Simulation summary

| Compound | Symmetry | Functional | Remark | Highest Γ-point phonon frequency [cm^-1] |
|---|---|---|---|---|
| MgZr2Sn | P4/mmm | GGA-PBEsol | without LO-TO splitting | 269 |